| Crystal | Symmetry | Method | Real part of the dielectric constant at a wavelength of 633 nm | Imaginary part of the relative permittivity at 633 nm |
|---|---|---|---|---|
| cubic NiRhCuGe | No. 216 | DFT (r2SCAN) | -3.2 | 12 |
| orthorhombic Sc4AuS2 | No. 63 | DFT (r2SCAN) | -1.2 | 11 |
| monoclinic LaMg3Pd2 | No. 12 | DFT (r2SCAN) | -12 | 11 |
| L21 Co2CrSi | - | DFT (r2SCAN) | 17 | 14 |